Calculated properties

ordered Cs$_{0.2}$K$_{0.8}$H (010) [#12], 8.1 Å film by r2SCAN => electron affinity 0.47 eV
ordered Ga$_{0.5}$Al$_{1.5}$NP (010) [#8], 8.6 Å film by r2SCAN => electron affinity 3.67 eV
ZrS$_{2}$Br$_{2}$, Br-site Cl in a sheet, 6.25% Cl by r2SCAN (remark: doubtful: the result may have an error that comes from the set-up or the analysis) => electron affinity 4.56 eV
KNO2 [P21/c], (010) surface, 14.3 Å film by PBEsol => electron affinity 2.93 eV
InGaS2 [C2/c], (001) surface, 11.9 Å film by r²SCAN+SOC => electron affinity 3.67 eV
K$_{2}$TeBr$_{4}$I$_{2}$ (001) [#12], 12.9 Å film by r2SCAN => electron affinity 3.97 eV
SnGe$_{2}$SeTe$_{2}$ (010) [#8], 6.3 Å film by LDA => electron affinity 4.49 eV
Sr$_{2}$Cu$_{2}$CoO$_{2}$S$_{2}$ (100) [#139], 5.7 Å film by HSE12 (remark: doubtful) => electron affinity 2.85 eV
BeAs$_{2}$ (001) [#14], 11.0 Å film by mTASK => electron affinity 4.63 eV
CdHg3ZnTe5 [Imm2], (100) surface, 6.8 Å film by HLE16 => electron affinity 5.00 eV
CdHg2S3 [Imm2], (100) surface, 10.4 Å film by PBEsol => electron affinity 4.84 eV
Cd2STe [Pmn21], (100) surface, 6.5 Å film by r²SCAN+D3(BJ) => electron affinity 3.73 eV
HfO$_{2}$ (110) [#29], 3.6 Å film by LDA => electron affinity 2.45 eV; vs experiment: HfO2 (phase not stated): electron affinity 2.7 eV
CuV$_{2}$F$_{12}$, F-site O (site 6 of 6) in a sheet, 8.33% O by r2SCAN (remark: doubtful) => electron affinity 7.68 eV
ordered Mg$_{0.4}$Zn$_{0.6}$Se$_{0.8}$Te$_{0.2}$ (11$\bar{2}$0) [#160], 4.1 Å film by r2SCAN => electron affinity 3.08 eV
Cu$_{2}$CdSiS$_{3}$Se (010) [#8], 15.5 Å film by r2SCAN => electron affinity 4.16 eV
TeSe2 [R-3m], sheet, 2 layers by r²SCAN+D3(BJ) => electron affinity 5.16 eV
Sb6S4Se2Te3 [Cm], sheet, 1 layer by r²SCAN+D3(BJ) (remark: doubtful) => electron affinity 4.30 eV
Tl5BiSe4 [C2/m], (110) surface, 8.3 Å film by PBEsol => electron affinity 3.37 eV
Co$_{2}$Se$_{3}$ (0001) [#167], 7.7 Å film by r2SCAN => electron affinity 5.50 eV
SnO [#29], sheet, 2 layers by HSE06 => electron affinity 2.70 eV; vs experiment: SnO (P4/nmm): electron affinity 3.8 eV (printed film about 4 nm thick, UPS)
Cs2PdS2 [Immm], (010) surface, 18.4 Å film by LDA => electron affinity 3.16 eV
Ca$_{2}$CuF$_{8}$ (100) [#12], 8.9 Å film by r2SCAN => electron affinity 7.15 eV
Pb$_{3}$S$_{2}$Se (010) [#11], 8.4 Å film by MS2 => electron affinity 3.21 eV
SrSnS$_{2}$ (100) [#11], 4.2 Å film by r2SCAN => electron affinity 2.26 eV
FrLiHgSe$_{2}$ (100) [#119], 6.6 Å film by r2SCAN => electron affinity 3.44 eV
Hg$_{3}$S$_{2}$Se (010) [#9], 19.0 Å film by vdW-DF2 => electron affinity 5.18 eV
CdGaSbSe (11$\bar{2}$0) [#160], 6.5 Å film by HSE06 => electron affinity 4.00 eV
Li$_{2}$SrSe$_{2}$ (11$\bar{2}$0) [#164], 6.4 Å film by HSE12s => electron affinity 2.11 eV
SrZnOTe (11$\bar{2}$0) [#186], 10.4 Å film by N12 => electron affinity 2.11 eV
Ga$_{2}$BAs$_{3}$ (100) [#119], 7.5 Å film by LDA => electron affinity 4.75 eV
Cs$_{2}$AgCl (001) [#63], 14.6 Å film by HSE06 => electron affinity 1.69 eV